Calculations on a (010)-oriented surface of MgMnS2 [Pmn21, #31] with r²SCAN+rVV10 yield a surface energy σ of 1.14 J/m2.